When K3Li2Nb5O15 [#127] (under biaxial strain of +3% in the (110) plane, other dimensions fixed) is calculated with hybrid DFT (HSE06), the mean distance to the nearest neighbour is 2.111 Å, the shortest distance from Li to its first shell of neighbours is 2.110 Å and the longest distance from Li to its first shell of neighbours is 2.292 Å.
We ran DFT (PBEsol) on Cu3TeS3F [#160] and found that its lowest optical phonon at the zone centre (negative if imaginary) is 42.94 cm⁻¹.
We ran DFT (PBEsol) on Mo3Se4 [R-3] and found that its formation energy is -0.56 eV per atom.
We ran DFT (PBEsol) on Mn4N [Pm-3m] (-1.6% uniaxial strain along [111]) (remark: doubtful) and found that its lattice constant a is 3.681 Å, its density is 7.787 g/cm³, its mean distance to the nearest neighbour is 1.989 Å, its shortest distance from Mn to its first shell of neighbours is 1.840 Å, its longest distance from Mn to its first shell of neighbours is 2.620 Å and its mean transverse strain is 0.448 %. Experimentally, unstrained Mn4N (Pm-3m) has a density of 6.789 g/cm³ (X-ray density). Experimentally, unstrained Mn4N (perovskite, Pm-3m) has a = 3.871 Å (293 K).